First-principles data

Calculations on the vanadium telluride VTe3 [No. 63] with r²SCAN+rVV10 yield a formation enthalpy of -0.25 eV per atom.
Calculations on TlAuHfO5 [P4212] with DFT-r2SCAN yield a formation enthalpy of -1.62 eV per atom.
With DFT-r2SCAN, we obtain for Ga2Si [C2] a formation enthalpy of 0.07 eV per atom.
With DFT-r2SCAN, we obtain for intermetallic W3Ru3Cd [No. 8] a formation enthalpy of 0.03 eV per atom.
With DFT-r2SCAN, we obtain for the lithium niobium oxide Li3NbO4 [No. 2] a formation enthalpy of -2.56 eV per atom.
With r²SCAN+rVV10, we obtain for ZrAsF [P2] a formation enthalpy of -2.31 eV per atom.
Calculations on ZnNiZrO5 [P2/c] with r²SCAN+U yield a formation enthalpy of -1.99 eV per atom.
With r²SCAN+U, we obtain for V2SiO6 [No. 4] a formation enthalpy of -2.63 eV per atom.
Calculations on the magnesium nickel sulfide MgNi4S5 [No. 194] with r²SCAN+rVV10 yield a formation enthalpy of -0.71 eV per atom.
Calculations on Li2La2Ge3 [Cmcm] with DFT-r2SCAN yield a formation enthalpy of -0.82 eV per atom.
With r²SCAN+rVV10, we obtain for SiSe3 [No. 14] a formation enthalpy of -0.34 eV per atom.
Calculations on Zr2Ni6Al5 [Pm-3] with DFT-r2SCAN yield a formation enthalpy of -0.63 eV per atom.
Calculations on defect chalcopyrite Ga2ZnS4 with DFT-r2SCAN yield a formation enthalpy of -0.89 eV per atom.
Calculations on Si2BAs [P-42c] with DFT-r2SCAN yield a formation enthalpy of -0.07 eV per atom.
With DFT-r2SCAN, we obtain for intermetallic MgFeIr2 [No. 225] a formation enthalpy of -0.29 eV per atom.
With DFT-r2SCAN, we obtain for the chromium nickel silicide CrNiSi2 [No. 146] a formation enthalpy of -0.30 eV per atom.
Calculations on Al2Cu3Nd4Ca4O16 [No. 139] with DFT-r2SCAN yield a formation enthalpy of -2.83 eV per atom.
With r²SCAN+rVV10, we obtain for ZrY2GeSe6 [No. 43] (non-spin-polarized) a formation enthalpy of -1.55 eV per atom.
Calculations on the calcium cobalt carbide CaCo3C [No. 221] with DFT-r2SCAN yield a formation enthalpy of 0.22 eV per atom.
With DFT-r2SCAN, we obtain for CdGa2ZrO6 [C2/c] a formation enthalpy of -2.36 eV per atom.
With DFT-r2SCAN, we obtain for TiSr2SiO6 [No. 141] a formation enthalpy of -3.24 eV per atom.
With DFT-r2SCAN, we obtain for CaCo3B2 [P6/mmm] a formation enthalpy of -0.21 eV per atom.
Calculations on Ti2SiO6 [No. 136] with r²SCAN+U yield a formation enthalpy of -3.15 eV per atom.
Calculations on Li2Se2O7 [No. 2] with DFT-HSE06 yield a formation enthalpy of -1.08 eV per atom.
Calculations on the ruthenium carbide Ru4C [No. 164] with DFT-r2SCAN yield a formation enthalpy of 0.08 eV per atom.
Calculations on the iron cobalt germanide FeCoGe2 [No. 160] with DFT-r2SCAN yield a formation enthalpy of -0.03 eV per atom.
With DFT-r2SCAN, we obtain for the yttrium silicide Y8Si [No. 14] a formation enthalpy of -0.20 eV per atom.
With DFT-r2SCAN, we obtain for the cobalt tin germanide Co2SnGe [No. 14] a formation enthalpy of 0.05 eV per atom.
Calculations on TiGeO4 [No. 14] with DFT-r2SCAN yield a formation enthalpy of -2.53 eV per atom.
Calculations on SiSb4 [No. 11] (non-spin-polarized) with r²SCAN+rVV10 yield a formation enthalpy of 0.04 eV per atom.
Calculations on the potassium yttrium sulfide KYS2 [No. 141] with DFT-r2SCAN yield a formation enthalpy of -2.03 eV per atom.
With DFT-r2SCAN, we obtain for Li25PdTe13 [Pmmm] a formation enthalpy of -1.13 eV per atom.